DFT results

When substitutional Ge on the Ga site at the As-core 90° Shockley partial in gallium monoarsenide [F-43m] (Burgers vector 1/6⟨112⟩, line along ⟨110⟩, glide plane (111), core structure: glide set, with the double-period reconstruction, one defect per 16.0 Å of line) is calculated with HSE06 on r2SCAN geometries (remark: not checked against measurements), the lowest-formation-energy charge state in the dislocation core, EF at midgap is -1 e and the thermodynamically stable defect charge state in bulk, midgap Fermi level is 1 e. When an extra Mn atom in fluorosilicate glass (SiOF) with 7% F (Fermi level at mid-gap) is calculated with PBEsol on r2SCAN geometries (remark: not checked against measurements; the glass is a bond-switching model; no lower charge was tried), the q of the most stable charge state is 0.00 e. When substitutional Be on the Ga site at the Sb-core 90° Shockley partial in gallium(III) antimonide [F-43m] (Burgers vector 1/6⟨112⟩, line along ⟨110⟩, glide plane (111), core structure: glide set, with the double-period reconstruction, one defect per 17.3 Å of line) is calculated with HSE06 on r2SCAN geometries (remark: not checked against measurements; an electronic state is unsure), the lowest-formation-energy charge state in the dislocation core, EF at midgap is -1 e and the thermodynamically stable defect charge state in bulk, midgap Fermi level is -1 e. We ran r2SCAN on interstitially incorporated Ga in amorphous LaAlO3 (Fermi energy at midgap) (remark: not checked against measurements; a learned potential made the glass) and found that its q of the most stable charge state is 3 e. When interstitially incorporated Co in amorphous Ta3N5 (Fermi energy at midgap) is calculated with DD-PBE0 on r2SCAN geometries (remark: not checked against measurements; a learned potential made the glass), the q of the most stable charge state is 2 e. When interstitially incorporated Ca in amorphous In2O3 (Fermi energy at midgap) is calculated with HSE06 on r2SCAN geometries (remark: not checked against measurements; a learned potential made the glass), the q of the most stable charge state is 2 e. We ran HSE06 on r2SCAN geometries on Na on Al's site at the threading edge (a-type) dislocation in AlN [P63mc] (Burgers vector 1/3⟨11-20⟩, line along [0001], glide plane (1-100), core structure: 4 ring, one defect per 10.0 Å of line) (remark: not checked against measurements) and found that its lowest-formation-energy charge state in the dislocation core, EF at midgap is -2 e, its thermodynamically stable defect charge state in bulk, midgap Fermi level is -2 e, its 0/-1 charge-state transition energy at the dislocation core, referenced to the bulk valence band edge is 1.52 eV, its -1/-2 charge-state transition energy at the dislocation core, referenced to the bulk valence band edge is 2.10 eV, its Fermi level above the bulk VBM at which the defect in the bulk changes between charge states +1 and -1 is 1.16 eV and its Fermi level above the bulk VBM at which the defect in the bulk changes between charge states -1 and -2 is 1.83 eV. When an extra In atom in amorphous WO3 (Fermi level at mid-gap) is calculated with r2SCAN (remark: not checked against measurements; a learned potential made the glass), the q of the most stable charge state is 3 e. We ran r2SCAN+rVV10 on r2SCAN geometries on interstitially incorporated Li in amorphous GeS2 (Fermi energy at midgap) (remark: not checked against measurements; a learned potential made the glass; the cell was lower at charge 0, which isn't counted; the guest binds to a flaw of the glass in some cells) and found that its q of the most stable charge state is 1 e. When an extra In atom in densified amorphous SiO2 (Fermi energy at midgap) is calculated with HSE06 on r2SCAN geometries (remark: not checked against measurements; the glass is a bond-switching model), the q of the most stable charge state is 1 e.